DFT results

[r²SCAN on HSE06 geometries] zincblende SiC, silicon self-interstitial (Si(i)), 3C polytype, charge +1, spin 1/2, about Cs symmetry, nucleus: C with 4 Si at 1.75 to 1.93 Å, 1.75 Å from the atom with the most spin (remark: this charge is never the stable one; the state is in doubt; in a test radical the isotropic part was over 25% off the all-electron value): A_iso(¹³C) = 15.5 MHz, dipolar ¹³C hyperfine coupling constant T (A∥ = a_iso + 2T) = 2.85 MHz
[PBEsol on HSE06 geometries] cubic diamond (C), copper at a substitutional site (Cu(C)), charge 0, spin 3/2, about Td symmetry, nucleus: C with 3 C at 1.50 Å and 1 Cu at 1.79 Å, 1.79 Å from the atom with the most spin, mean of 4 alike: A_iso(¹³C) = 13.5 MHz, dipolar ¹³C hyperfine coupling constant T (A∥ = a_iso + 2T) = 13.7 MHz, Voronoi spin population of the atom = 0.338 electrons
[HSE06 hybrid DFT] α-quartz SiO2 (P3221), C on Si's site next to Ge on Si's site, charge +1, spin 1/2, about C1 symmetry, nucleus: C with 3 O at 1.27 to 1.28 Å, part of the defect, 2.48 Å from the atom with the most spin: A_iso(¹³C) = 0.07 MHz, dipolar ¹³C hyperfine coupling constant T (A∥ = a_iso + 2T) = 1.03 MHz, Voronoi spin population of the atom = -0.001 electrons